DFT results

1. Rh(C$_{2}$H$_{4}$)$_{2}$* → Rh(C$_{2}$H$_{4}$)* + C$_{2}$H$_{4}$* on AlCl-precovered (5.9 nm⁻²) Al/Rh-terminated RhAl(110), supercell area of 1.01 nm²: harmonic transition-state theory on rev-vdW-DF2 (remark: this method missed its lab check on clean surfaces' barriers; the barrier may be too high, as the path starts above the reactants' lowest state; the layer rearranges into a higher form than its reference, and a lower one may exist; the barrier may be too low, as DFT didn't follow the whole path) lg(k$_{fwd}$/s⁻¹) at 200 °C -15.5, lg(k$_{fwd}$/s⁻¹) at 300 °C -10.4, lg(k$_{fwd}$/s⁻¹) at 400 °C -6.8
2. HCl* dissociation to Cl* + H* on Si-terminated NbSi$_{2}$(10-12) at a preadsorbed SiCl density of 3.9 nm⁻², supercell area of 1.53 nm²: harmonic transition-state theory on r2SCAN+rVV10//rev-vdW-DF2 (remark: the same calculation in rev-vdW-DF2 missed its lab check on clean surfaces' barriers) lg(k$_{fwd}$/s⁻¹) at 200 °C 10.0, lg(k$_{fwd}$/s⁻¹) at 300 °C 10.3, lg(k$_{fwd}$/s⁻¹) at 400 °C 10.5, 300 °C reverse rate constant per site at unit coverages, log10(k/s⁻¹) 3.2, log10 of the reactive uptake coefficient at 300 °C, excluding site blocking by the layer -1.5
3. reaction AlH3(N(CH3)3)* → AlH3* + N(CH3)3* on Mo(110) precovered with 2.9 (CH3)3CN per nm², supercell area of 1.75 nm²: harmonic transition-state theory on RPBE//rev-vdW-DF2 (remark: it may split as it lands; only an estimate, as no saddle converged; may be too fast, as any rise to the separated fragments isn't counted) lg(k$_{fwd}$/s⁻¹) at 200 °C 7.1, lg(k$_{fwd}$/s⁻¹) at 300 °C 8.5, lg(k$_{fwd}$/s⁻¹) at 400 °C 9.5
4. the reaction CoH(PF3)2* → Co(PF3)2* + H* on Co/Si-terminated CoSi2(110): harmonic transition-state theory on r2SCAN+rVV10//rev-vdW-DF2 (remark: the same calculation in rev-vdW-DF2 missed its lab check on barriers) lg(k$_{fwd}$/s⁻¹) at 200 °C 9.2, lg(k$_{fwd}$/s⁻¹) at 300 °C 9.9, lg(k$_{fwd}$/s⁻¹) at 400 °C 10.4, 300 °C reverse rate constant per site at unit coverages, log10(k/s⁻¹) 10.4
5. surface reaction Al(CH$_{2}$CHCH$_{2}$)I$_{2}$_ads → AlI$_{2}$_ads + CH$_{2}$CHCH$_{2}$_ads on Ni$_{2}$Al$_{3}$(10-11), Al termination: harmonic transition-state theory on rev-vdW-DF2 (remark: this method missed its lab check on barriers; the barrier may be too low, as DFT didn't follow the whole path) lg(k$_{fwd}$/s⁻¹) at 200 °C 4.7, lg(k$_{fwd}$/s⁻¹) at 300 °C 6.1, lg(k$_{fwd}$/s⁻¹) at 400 °C 7.1, 300 °C reverse rate constant per site at unit coverages, log10(k/s⁻¹) 5.5, base-10 logarithm of the reactive sticking coefficient at 300 °C 0.0
6. dissociation of adsorbed HCOOH into adsorbed COOH and H on CO-precovered Ir(111) (7.8 CO per nm²), supercell area of 1.03 nm²: harmonic transition-state theory on optB88-vdW//rev-vdW-DF2 (remark: the same calculation in rev-vdW-DF2 missed its lab check on clean surfaces' barriers; the layer rearranges into a higher form than its reference, and a lower one may exist; the saddle is mainly another motion than the bond's breaking) lg(k$_{fwd}$/s⁻¹) at 200 °C 4.5, lg(k$_{fwd}$/s⁻¹) at 300 °C 5.8, lg(k$_{fwd}$/s⁻¹) at 400 °C 6.8, 300 °C reverse rate constant per site at unit coverages, log10(k/s⁻¹) 3.9
7. reaction COOH* → CO* + OH* on Al-terminated D0₂₃-ZrAl$_{3}$(110): harmonic transition-state theory on r2SCAN+rVV10//rev-vdW-DF2 (remark: the same calculation in rev-vdW-DF2 missed its lab check on barriers) lg(k$_{fwd}$/s⁻¹) at 200 °C 3.6, lg(k$_{fwd}$/s⁻¹) at 300 °C 5.2, lg(k$_{fwd}$/s⁻¹) at 400 °C 6.4, 300 °C reverse rate constant per site at unit coverages, log10(k/s⁻¹) -3.0
8. Zn(C$_{2}$H$_{5}$)* + WOF$_{4}$* → Zn(C$_{2}$H$_{5}$)F* + WOF$_{3}$* on W(110): harmonic transition-state theory on RPBE//rev-vdW-DF2 (remark: a lower path, on which other bonds change too, may exist; only an estimate, as no saddle converged) lg(k$_{f}$/s⁻¹) at 200 °C, site-normalised, unit coverages 0.3, lg(k$_{f}$/s⁻¹) at 300 °C, site-normalised, unit coverages 2.6, lg(k$_{f}$/s⁻¹) at 400 °C, site-normalised, unit coverages 4.1